Computed values

Formula; Case; Method; Remark; Highest temperature of the ALD window (scanned from 50 to 400 °C) [°C]
Ni-on-Ni(111) thermal ALD (pulse sequence: Ni(acac)2, NH3, H2); doses: 10 Pa for 2 s then 100 Pa for 10 s then 100 Pa for 10 s, with 5 s purges, acac: acetylacetonate; a mean-field microkinetic model on r2SCAN+rVV10//rev-vdW-DF2 (worse than guessing on published processes); "this model missed its lab check; the model has no sink for the precursor's carbon, so any that stays limits growth; no sign that the precursor is stable"; 400